DFT results

When gaseous Ti(OMe)⁻ (triplet, anion of: methoxotitanium) is calculated with ωB97X-D3(BJ), the Ti-O distance is 1.902 Å.

We ran DFT (PBEsol) on wurtzite ZnO with Li on 4.17% of the cation sites and Ga on 4.17% of the cation sites (stress-free, one quasi-random Zn44Li2Ga2O48 cell, uniform polarization reversal through the layered hexagonal structure) (remark: not checked against measurements) and found that its switching barrier is 109.5 meV per formula unit, its energy of the reversed state relative to the start, with the dopants left in place is -0.3 meV per formula unit and its spontaneous polarization (half the charge switched along c) is 85.7 μC/cm².